Simulation summary

Formula & Space group & Case & Functional & Result \\
\hline
Li5CdAg6Sn4 & Fmm2 & -3% uniaxial strain along [001] & PW91 & density of states within about 0.4 eV of the Fermi energy 0.271 states/eV per atom \\
triclinic ScNi$_2$O$_4$ & P$\bar{1}$, no. 2 & - & PBE+U & average volume per atom 9.9 Å^3/atom \\